We ran LDA on the UPtIn(101̄0) surface (P6̄2m) (18.9 Å slab) and found that its work function φ is 3.56 eV. When the MoIr₂(001) surface (Cmcm) (10.9 Å slab) is calculated with LDA, the work function φ is 5.04 eV. We ran GGA-PBEsol on the ordered MgIn₀.₈Al₀.₂(110) surface (P4/mmm) (9.0 Å slab) and found that its work function φ is 3.98 eV. We ran GGA-PBEsol on a sheet of Ta2Mo3S10 (remark: doubtful: it relaxed to a cell whose proportions differ from the given one's by over 8%) and found that its work function φ is 5.88 eV. When the SrRh₂As₂(001) surface (P2₁/c) (16.7 Å slab) is calculated with r²SCAN, the work function φ is 4.20 eV. When the La₃N₂S(112̄0) surface (P3̄m1) (5.7 Å slab) is calculated with r2SCAN+SOC, the work function φ is 2.10 eV. When the (110) surface of La2YNi (Pnma) (8.6 Å film) is calculated with HISS, the work function φ is 2.89 eV. We ran HSE on the (100) surface of NbCuAl (I4mm) (5.7 Å film) and found that its work function φ is 3.76 eV. When the SrCaPtAu(110) surface (F4̄3m) (10.2 Å slab) is calculated with GGA-PBEsol, the work function φ is 2.52 eV. When the Zr₄C₃P(112̄0) surface (R3̄m) (8.4 Å slab) is calculated with vdW-DF-cx, the work function φ is 3.39 eV. When the Ir₂CoPt(112̄0) surface (R3m) (8.1 Å slab) is calculated with GGA-PBEsol, the work function φ is 5.01 eV. When the Pd₂NiSn₄(101̄1) surface (R3̄m) (14.4 Å slab) is calculated with HSE, the work function φ is 4.39 eV. We ran HSE on the ZrTaC₂(010) surface (Pmmn) (6.8 Å slab) and found that its work function φ is 3.35 eV. We ran r²SCAN on the Sc₃Rh(001) surface (Pnma) (9.0 Å slab) and found that its work function φ is 2.85 eV. We ran r²SCAN on a (110) film of EuIn4 (about 9 Å thick) and found that its work function φ is 3.66 eV. We ran r²SCAN on the Sr₃Ca₄(101) surface (I4/mmm) (9.0 Å slab) and found that its work function φ is 2.71 eV.